Simulation summary

1. TiN(111), with a full layer of NH in the places of the next N versus amorphous SiO2 with 4.1 OH per nm², initial uptake of tetrakis(ethylmethylamido)hafnium with no inhibitor, gas-phase precursor at a pressure of 10 Pa: transition-state theory on optB88-vdW//r2SCAN+rVV10 (no better than guessing on published processes) (remark: r2SCAN+rVV10 missed its lab check on sticking probabilities; first steps on ideal surfaces, not a film's selectivity; one patch of a glass that a learned potential made; the slab has a lower form; this approach missed its lab check on selectivity; uptake on NH-covered TiN is rough; uptake on SiO2 may be too high) uptake rate ratio, NH-covered TiN versus SiO2 (log10), at 150 °C -12.0, uptake rate ratio, NH-covered TiN versus SiO2 (log10), at 250 °C -11.9, uptake rate ratio, NH-covered TiN versus SiO2 (log10), at 350 °C -11.7